Task: estimate the r2SCAN+rVV10 result for the reaction Ti-O + H2 → Ti-H + H-O of one molecule with one Ti-O bond in non-crystalline SrTiO3 (attack on Ti in one TiO5 unit, breaking a representative 1.74 Å bond to O with 1 Ti and 3 Sr neighbors at 111°, 127° and 142° to that bond) (remark: not checked against measurements; a learned potential made the glass; other bonds change too; the search is unsure in glasses with a metal).
Answer: energy of the unreacted molecule adjacent to the bond vs. the isolated molecule and guest-free glass 0.53 eV

Task: estimate the harmonic transition-state theory on optB88-vdW//rev-vdW-DF2 result for the reaction RuO4* → RuO3* + O* on Ru/Si-terminated CsCl-type RuSi(110) precovered with 7.2 CH3 per nm² (0.97 nm² cell) (remark: the same calculation in rev-vdW-DF2 missed its lab check on clean surfaces' barriers; the surface itself rearranges; an adsorbed state may be short-lived; no saddle, and the path may rise further; may be too fast, as any rise to the separated fragments isn't counted).
Answer: log10 of the forward rate constant in s⁻¹ at 200 °C 9.2, log10 of the forward rate constant in s⁻¹ at 300 °C 9.8 and log10 of the forward rate constant in s⁻¹ at 400 °C 10.2

Q: What does LAK on r2SCAN+rVV10 geometries give for 2H-MoSe2 (P63/mmc) with P on 1.56% of the Se sites (5.0×10²⁰ cm⁻³) (bulk layered crystal, periodic array of neutral dopants, at the undoped r2SCAN+rVV10 lattice, no spin-orbit coupling) (remark: not checked against measurements)?
A: The minority-minus-majority spin splitting of the conduction band minimum (CBM) is 0.004 eV.

Task: estimate the HSE result for Si-site Tc in quartz (SiO2) in P3221 (spin-polarized, total moment 3 μB at charge state 0 and 4 μB at charge state -1) (remark: such barriers missed their lab check, and real ones can be far lower).
Answer: Marcus barrier for electron capture in charge state 0 0.25 eV and hole capture barrier from Marcus theory (initial charge state -1) 1.81 eV

Task: estimate the r2SCAN on HSE06 geometries result for Hf-site Nb complexed with Hf-site In in monoclinic HfO2 in P21/c (charge -1, spin 1/2, about C1 symmetry, nucleus: Hf with 7 O at 2.05 to 2.25 Å, 3.3 Å from the atom with the most spin).
Answer: ∫(ρ↑ − ρ↓) dV over the atom's Voronoi cell 0.000 electrons

Q: What does r2SCAN ΔSCF on r2SCAN+rVV10 geometries give for a C atom (bonded to 3 H and N; one of 4 alike) of intact adsorbed SiMe2(NMe2)2 on bare β-Si3N4(0001) (coverage 0.67 per nm²) (remark: its lab check passed, but had no case like this; the surface is metastable, as it has a lower form; at best metastable, as a reacted form is lower)?
A: The C 1s binding energy (referenced to the vacuum level of the adsorbate-free surface, calibrated to one measured line) is 291.22 eV.

Task: estimate the PBE0-D3(BJ)//ωB97X-D3(BJ) result for the gas-phase dissociative ionization e⁻ + Sc(OH)(OiPr)2 → Sc(OH)(OiPr)⁺ + OiPr + 2 e⁻ (remark: not checked against measurements).
Answer: 0 K thermochemical limit for the reaction 10.50 eV

Q: What does rev-vdW-DF2 give for SiH3N(CH3)2* → SiH2N(CH3)2* + H* on Si/Ti-terminated Ti5Si3(0001) (remark: this method missed its lab check; the program warned about an electronic state; it probably has a faster way to split)?
A: The energy barrier for the surface reaction from the adsorbed initial state is 0.34 eV and the ETS − E(gas-phase reactant) is -2.71 eV.